Q: What does HSE06 give for the (100) surface of CuMoO4-III [P-1] (4.6 Å film) (remark: not the ground state)?
A: The largest spin moment on one atom is 0.367 μB.

Task: estimate the HSE06+D3(BJ) result for a nanosheet of Mo<sub>5</sub>S<sub>7</sub>SeTe<sub>2</sub> [#8] (2-layer slab) (remark: doubtful).
Answer: ionization energy 5.7 eV

Task: estimate the MACE-MPA-0 (machine-learned potential) result for the (10-10) surface of TaV<sub>2</sub> intermetallic [#194] (8.7 Å thick film).
Answer: surface energy 2.5 J/m²

Q: What does PBEsol give for a slab model of the (001) surface of Hf<sub>2</sub>Ta<sub>3</sub> intermetallic (~9 Å slab cut parallel to {433} of the cubic parent structure, with Ti occupying the outermost Hf sites)?
A: The work function is 3.6 eV.

Task: estimate the HSE06 result for the (010) surface of TiCu<sub>3</sub>O<sub>4</sub> (titanium copper oxide) [#8] (4.4 Å thick film).
Answer: density of states within about 0.2 eV of the Fermi level 0.268 states/eV per atom

Q: What does PBEsol give for the (11-20) surface of Zr<sub>2</sub>S (zirconium sulfide) [#164] (7.0 Å thick film)?
A: The density of states within about 0.2 eV of the Fermi level is 1.151 states/eV per atom.

Q: What does HSE06 give for the (100) surface of ZnVO<sub>3</sub> (zinc vanadium oxide) [#62] (7.7 Å thick film) (remark: doubtful: it includes the strain energy of another functional's geometry)?
A: The surface energy is 0.9 J/m².

Q: What does PBEsol give for a neutral Nb vacancy (14-fold site) in Nb4Ru5Zn [P4/mmm] (40-atom cell, from the pure elements) (remark: doubtful)?
A: The formation energy is 2.4 eV.

Task: estimate the r2SCAN result for the neutral Si vacancy (V<sub>Si</sub>) (site 2 of 2) in LaThPt<sub>4</sub>Si<sub>4</sub> (lanthanum thorium platinum silicide) [#12] (supercell of 30 atoms).
Answer: density of states within about 0.4 eV of the Fermi level 0.491 states/eV per atom

Q: What does PBEsol give for Ag substituting for Cd (site 2 of 2) in CdZn2S3 [Cm] (1 in 6) (remark: doubtful)?
A: The net spin moment of the cell is 0.082 μB and the largest spin moment on one atom is 0.015 μB.

Q: What does r2SCAN give for AuAg<sub>8</sub> intermetallic [#139]?
A: The formation energy is 0.0 eV per atom.

Q: What does r²SCAN+SOC give for the (101) surface of BaScAs (barium scandium arsenide) [#129] (11.9 Å thick film) (remark: doubtful: it includes the strain energy of another functional's geometry)?
A: The surface energy is 0.9 J/m².